[r2SCAN] Hf3TaPd2Si4 (space group Cm): mean bond length at the Hf site for 15-fold coordination = 3.037 Å, mean bond length at the Ta site for 15-fold coordination = 3.027 Å